DFT results

r2SCAN+U gives Ca<sub>3</sub>Cr<sub>2</sub>Ti<sub>3</sub>O<sub>12</sub> (space group Ia-3d) an average volume of calcium atoms by Bader partitioning of 11.5 Å³, an average volume of chromium atoms by Bader partitioning of 7.7 Å³, an average volume of titanium atoms by Bader partitioning of 8.2 Å³ and an average volume of oxygen atoms by Bader partitioning of 13.9 Å³.